crystal, symmetry, method, result, measured
FeTe2O5, Pna21, r²SCAN+U, energy above hull 23 meV/atom; density 5.40 g/cm³; formation energy with spin-orbit coupling -1.256 eV/atom, -
C3H5N13O2, C2/c, r²SCAN+rVV10, field gradient Vzz (O) 26.1 ×10²¹ V/m²; field gradient's asymmetry (O) 0.20; quadrupole coupling size (O) 16.1 MHz; highest NQR line (O) 4.80 MHz, -
trigonal NiCu2Tl3Br9, P-3m1, r²SCAN+U+rVV10, states at Fermi level with spin-orbit coupling 0.27 per eV per atom, -
monoclinic Ru3MgLa2Sr2O12, P2_1/c, HSE06, calculated least direct gap 0.98 eV, -
monoclinic Ti4Y2O11, C2/c, r2SCAN, electron density of states mass 10 m_e; effective density of conduction states at 300 K 8.2e+20 per cm³; distance to the next conduction band 0.00 eV; hole mass 5.5 m_e; hole density of states mass 8.6 m_e; effective density of valence states at 300 K 6.3e+20 per cm³, -
V2O3, Pbca, HSE06, calculated band gap 2.2 eV, "V2O3 (phase not stated): band gap = 0.6 eV (approximate, insulating phase below about 150 K)"
orthorhombic Sn6PdCa, Amm2, r2SCAN, permittivity at 633 nm (ε1) -20; permittivity at 633 nm (ε2) 28, -
Y4CS, P2/m, r2SCAN, mean Bader charge (C) -2.48 e; mean Bader charge (S) -1.81 e, -
Zn2NiAsO6, C2/c, r²SCAN+U, elastic constant (C44) 101 GPa; elastic constant (C55) 45.8 GPa; elastic constant (C66) 27.3 GPa; elastic constant (C15) 9.0 GPa; elastic constant (C25) 24.5 GPa; elastic constant (C35) -15.2 GPa, -
monoclinic SnPdSr2O6, P2_1/c, HSE06, calculated band gap 2.0 eV, -
monoclinic Pm2PrNa3S6, C2/m, r²SCAN shifted to the HSE06 gap, refractive index at 589 nm (perpendicular to the ab plane) 2.25; refractive index at 589 nm (along a) 2.41; refractive index at 589 nm (along b) 2.41, -
monoclinic Au2Cs6BrCl3, C2/m, r²SCAN+rVV10, electron mass (along b) 0.57 m_e; electron mass (at 6° from the normal to the ab plane) 0.71 m_e; electron mass (at 6° from a) 1.1 m_e, -